Pd$_{4}$Sr$_{3}$Sb$_{4}$ (space group Pmmm), Sr$_\text{Sb}$[0] (3-fold site), 33-atom cell by r2SCAN+SOC -> DOS within ~0.4 eV of E$_{F}$ 0.291 states/eV per atom
MnAl (space group Pm-3m) by LDA (VWN) -> DOS within ~0.4 eV of E$_{F}$ 1.173 states/eV per atom, spin polarization near the Fermi level -61.97 %, largest on-site spin moment 1.950 μB; vs experimental value: MnAl (τ, P4/mmm): ordered moment 1.94 μB (for Mn)
AgRhCa$_{2}$N (space group P4/mmm), Sr$_\text{Ca}$, 1 in 12 by PBEsol -> DOS within ~0.4 eV of E$_{F}$ 0.377 states/eV per atom
Ga$_{4}$NPAs$_{2}$ (space group Pmm2), O$_\text{N}$, 1 in 4 by PBEsol -> DOS within ~0.4 eV of E$_{F}$ 0.094 states/eV per atom
SnZrS$_{4}$ (space group P1) by rVV10 -> DOS within ~0.4 eV of E$_{F}$ 0.178 states/eV per atom
Ni$_{2}$PtRhGe$_{2}$ (space group P4mm), V$_\text{Rh}$[0], 24-atom cell by PBEsol -> DOS within ~0.4 eV of E$_{F}$ 0.416 states/eV per atom
Ag6SnSb (space group P4/mmm), Pb substituting for Sn, 1 in 4 by AM05 (remark: doubtful) -> DOS within ~0.4 eV of E$_{F}$ 0.278 states/eV per atom
Y4ScS4 (space group I4/m) by HISS -> DOS within ~0.4 eV of E$_{F}$ 0.482 states/eV per atom
Pt5SnSb (space group P4/mmm) by WC -> DOS within ~0.4 eV of E$_{F}$ 0.395 states/eV per atom
Al$_{7}$Ag$_{2}$Y$_{3}$ (space group R$\bar{3}$m), Zr$_\text{Y}$ (20-fold site), 16.7% Zr by PBEsol -> DOS within ~0.4 eV of E$_{F}$ 0.364 states/eV per atom
AlWTi$_{2}$ (space group Fm$\bar{3}$m), Hf$_\text{Ti}$, 1 in 16 by r2SCAN+SOC -> DOS within ~0.4 eV of E$_{F}$ 0.601 states/eV per atom
TaTi3Co12 (space group Immm) by r2SCAN (remark: doubtful) -> DOS within ~0.4 eV of E$_{F}$ 0.790 states/eV per atom, spin polarization near the Fermi level -66.03 %, largest on-site spin moment 1.575 μB, enthalpy of mixing ΔH$_{mix}$ from the I4/mmm end members TiCo$_{3}$ and TaCo$_{3}$ 0.860 meV per atom
GaMoO$_{4}$ (space group I4$_{1}$md), H$_\text{i}$[0], 36-atom cell by PBEsol (remark: doubtful: the moment doesn't fit the electron count, so bands are partly filled on this k-mesh) -> DOS within ~0.4 eV of E$_{F}$ 0.372 states/eV per atom, spin polarization near the Fermi level 42.62 %, total magnetic moment per cell 6.427 μB, largest on-site spin moment 0.828 μB
alpha-iron(II) molybdate (space group C2/m) by r2SCAN -> DOS within ~0.4 eV of E$_{F}$ 0.299 states/eV per atom, spin polarization near the Fermi level -99.67 %, largest on-site spin moment 3.654 μB
Ga$_{2}$AgPd$_{2}$Sc (space group P$\bar{3}$m1), V$_\text{Pd}$[0], 36-atom cell by PBEsol -> DOS within ~0.4 eV of E$_{F}$ 0.465 states/eV per atom
fluorite-type Sn$_{2}$Pt, Be$_\text{Pt}$, 1 in 8 by HSEsol -> DOS within ~0.4 eV of E$_{F}$ 0.295 states/eV per atom
Cu$_{2}$SrAsSb (space group P4/nmm) by HSE06 -> DOS within ~0.4 eV of E$_{F}$ 0.287 states/eV per atom
Hg$_{2}$Au$_{5}$Pd$_{2}$ (space group C2/m) by SOGGA -> DOS within ~0.4 eV of E$_{F}$ 0.332 states/eV per atom
V$_{6}$GeSb (space group Pm$\bar{3}$) by r2SCAN-L -> DOS within ~0.4 eV of E$_{F}$ 1.141 states/eV per atom
Co$_{9}$Fe$_{2}$Mn (space group P4/mmm), Ni$_\text{Fe}$, 12.5% Ni by r2SCAN -> DOS within ~0.4 eV of E$_{F}$ 0.716 states/eV per atom, spin polarization near the Fermi level -63.45 %, total magnetic moment per cell 99.61 μB, largest on-site spin moment 3.624 μB
InZrSeS (space group R3m), Hf$_\text{Zr}$, 1 in 7 by r2SCAN (remark: doubtful: the cells may differ in a second way, such as a distortion that only some of them made, so their differences needn't come from the stated change) -> DOS within ~0.4 eV of E$_{F}$ 0.381 states/eV per atom
orthorhombic NiTiSi, Ni$_\text{Si}$[0], 24-atom cell by HSE06 -> DOS within ~0.4 eV of E$_{F}$ 0.399 states/eV per atom
SnZn$_{5}$Y$_{6}$ (space group Immm), Sc$_\text{Y}$ (next to 1 Sn, 6 Y and 7 Zn), 16.7% Sc by PBEsol -> DOS within ~0.4 eV of E$_{F}$ 0.755 states/eV per atom
Al$_{3}$AuCa$_{3}$Ge$_{2}$ (space group P31m) by HSE06 -> DOS within ~0.4 eV of E$_{F}$ 0.142 states/eV per atom
CaCu12 (space group C2/m) by r2SCAN+D3(BJ)-ATM -> DOS within ~0.4 eV of E$_{F}$ 0.300 states/eV per atom
Rh$_{6}$IrSc (space group Fm$\bar{3}$m) by r2SCAN -> DOS within ~0.4 eV of E$_{F}$ 0.859 states/eV per atom
Zn$_{2}$MgBa (space group R$\bar{3}$m) by vdW-DF-C09 -> DOS within ~0.4 eV of E$_{F}$ 0.680 states/eV per atom
CrVTaC$_{2}$ (space group R3m), N$_\text{C}$ (next to 3 Ta and 3 V), 1 in 14 by r2SCAN -> DOS within ~0.4 eV of E$_{F}$ 0.681 states/eV per atom
Al$_{2}$CoHf (space group P4/mmm) by r2SCAN -> DOS within ~0.4 eV of E$_{F}$ 0.508 states/eV per atom, spin polarization near the Fermi level -14.75 %, largest on-site spin moment 0.857 μB
AuPt$_{3}$Sr$_{2}$As$_{4}$ (space group P$\bar{4}$m2), Sr$_\text{Pt}$[0] (4-fold site), 40-atom cell by PBEsol -> DOS within ~0.4 eV of E$_{F}$ 0.322 states/eV per atom
Zn$_{9}$Hf$_{2}$Sc (space group C2/m) by HSEsol -> DOS within ~0.4 eV of E$_{F}$ 0.496 states/eV per atom
CuNiLa$_{2}$Si$_{4}$ (space group C2) by PBEsol -> DOS within ~0.4 eV of E$_{F}$ 0.317 states/eV per atom